First-principles data

According to DFT (LDA), ordered Rb₀.₅K₀.₅Sr₀.₂₅Ca₀.₇₅Sb (space group #42) (remark: doubtful: it includes the strain energy of another functional's geometry) has a mixing enthalpy with respect to P4mm RbKCa₂Sb₂ and P4mm RbKSr₂Sb₂ of 4.357 meV/atom.